DFT results

MgIrPt2 [Cmmm]; r2SCAN meta-GGA; L* value 87; color coordinate a* -1; b* coordinate in CIELAB colour space 4; colour coordinate C* (CIELAB) 5
Y4Se3S [Pm-3m]; r2SCAN meta-GGA; L* value 85; color coordinate a* -1; b* coordinate in CIELAB colour space 44; colour coordinate C* (CIELAB) 44
Sc4MgIr2Zn [R-3m]; r2SCAN meta-GGA; L* value 68; color coordinate a* 4; b* coordinate in CIELAB colour space 0.00; colour coordinate C* (CIELAB) 4
La2IrCu [Amm2]; r2SCAN meta-GGA; L* value 78; color coordinate a* 3; b* coordinate in CIELAB colour space 2; colour coordinate C* (CIELAB) 3
LaYCuZn [P4mm]; r2SCAN meta-GGA; L* value 76; color coordinate a* 2; b* coordinate in CIELAB colour space -4; colour coordinate C* (CIELAB) 4
Rh3PtGe2 [Pmc21]; r2SCAN meta-GGA; L* value 79; color coordinate a* 1; b* coordinate in CIELAB colour space 3; colour coordinate C* (CIELAB) 3
Nb4SnB2P [P-6m2]; r2SCAN meta-GGA; L* value 77; color coordinate a* 2; b* coordinate in CIELAB colour space 3; colour coordinate C* (CIELAB) 4
PdCu3Au3 [R-3]; r2SCAN meta-GGA; L* value 81; color coordinate a* 1; b* coordinate in CIELAB colour space 6; colour coordinate C* (CIELAB) 6
Ba4Pd3 [I-43d]; r2SCAN meta-GGA; L* value 68; color coordinate a* 10; b* coordinate in CIELAB colour space -8; colour coordinate C* (CIELAB) 13
TaPd6In [P4/mmm]; r2SCAN meta-GGA; L* value 84; color coordinate a* -5; b* coordinate in CIELAB colour space 1; colour coordinate C* (CIELAB) 5
NdRh3B [Pm-3m]; r2SCAN meta-GGA; L* value 78; color coordinate a* 1; b* coordinate in CIELAB colour space -4; colour coordinate C* (CIELAB) 4
Nb3Ru [P4/mmm]; r2SCAN meta-GGA; L* value 87; color coordinate a* -2; b* coordinate in CIELAB colour space 6; colour coordinate C* (CIELAB) 6
Sc4GeN3 [P63/mmc]; r2SCAN meta-GGA; L* value 68; color coordinate a* 6; b* coordinate in CIELAB colour space 6; colour coordinate C* (CIELAB) 9
Bi4Pd6O19 [I23]; r2SCAN meta-GGA; L* value 67; color coordinate a* -2; b* coordinate in CIELAB colour space -2; colour coordinate C* (CIELAB) 3
Mg4Pt2Au [R-3m]; r2SCAN meta-GGA; L* value 85; color coordinate a* 2; b* coordinate in CIELAB colour space 3; colour coordinate C* (CIELAB) 4
Mg2Rh5BeB2 [P4/mbm]; r2SCAN meta-GGA; L* value 75; color coordinate a* 4; b* coordinate in CIELAB colour space 2; colour coordinate C* (CIELAB) 5
BaPdZn6 [P4/mmm]; r2SCAN meta-GGA; L* value 88; color coordinate a* 0.00; b* coordinate in CIELAB colour space 4; colour coordinate C* (CIELAB) 4
Y2Ga8Al [P4/mmm]; r2SCAN meta-GGA; L* value 89; color coordinate a* -1; b* coordinate in CIELAB colour space 2; colour coordinate C* (CIELAB) 2
Pd2IrTe6 [P-31m]; r2SCAN+rVV10; L* value 81; color coordinate a* 2; b* coordinate in CIELAB colour space -2; colour coordinate C* (CIELAB) 3
YZr5N6 [C2/m]; r2SCAN meta-GGA; L* value 96; color coordinate a* -8; b* coordinate in CIELAB colour space 22; colour coordinate C* (CIELAB) 24
Mo2RhPd [P4/mmm]; r2SCAN meta-GGA; L* value 85; color coordinate a* -1; b* coordinate in CIELAB colour space 1; colour coordinate C* (CIELAB) 1
IrAu4Zn5 [P4/mmm]; r2SCAN meta-GGA; L* value 85; color coordinate a* 6; b* coordinate in CIELAB colour space 4; colour coordinate C* (CIELAB) 7
Sr2Mg2Cu [C2/c]; r2SCAN meta-GGA; L* value 86; color coordinate a* -1; b* coordinate in CIELAB colour space 6; colour coordinate C* (CIELAB) 6
Ni5PdSbTe2 [I4mm]; r2SCAN meta-GGA; L* value 76; color coordinate a* 5; b* coordinate in CIELAB colour space 12; colour coordinate C* (CIELAB) 13
MgCu9In2 [R-3m]; r2SCAN meta-GGA; L* value 86; color coordinate a* 1; b* coordinate in CIELAB colour space 2; colour coordinate C* (CIELAB) 2
ZrRhP [P2_1/m]; r2SCAN meta-GGA; L* value 78; color coordinate a* -2; b* coordinate in CIELAB colour space 3; colour coordinate C* (CIELAB) 3
RuRhIn2 [P4/mmm]; r2SCAN meta-GGA; L* value 74; color coordinate a* -1; b* coordinate in CIELAB colour space 4; colour coordinate C* (CIELAB) 4
Ca2CuZn2Sb3 [P63/mmc]; r2SCAN+rVV10; L* value 76; color coordinate a* -4; b* coordinate in CIELAB colour space 1; colour coordinate C* (CIELAB) 5
La2Pt4Sb3As [P-4m2]; r2SCAN meta-GGA; L* value 75; color coordinate a* -2; b* coordinate in CIELAB colour space 1; colour coordinate C* (CIELAB) 2
CaLaAgSi3 [Fmmm]; r2SCAN meta-GGA; L* value 73; color coordinate a* -4; b* coordinate in CIELAB colour space 3; colour coordinate C* (CIELAB) 5
ScCu4P2 [R-3m]; r2SCAN meta-GGA; L* value 75; color coordinate a* 5; b* coordinate in CIELAB colour space 2; colour coordinate C* (CIELAB) 5
ZrTeSeS [P2_1/m]; r2SCAN+rVV10; L* value 70; color coordinate a* 1; b* coordinate in CIELAB colour space 0.00; colour coordinate C* (CIELAB) 1